DFT results

SmScGe (space group I4/mmm, no. 139) by DFT (r2SCAN) → average interband ε₂ between 800 and 2500 nm 16